TiPtAl2 [P4/mmm] | GGA-PBEsol (remark: doubtful: the average over energy may be far from the value at the Fermi level itself, and can even change the other way) | density of states within about 0.4 eV of the Fermi level: 0.463 states/eV per atom
LiFeN [Pmn21] | DFT-LDA (remark: doubtful: it includes the strain energy of another functional's geometry) | formation energy: -0.8 eV/atom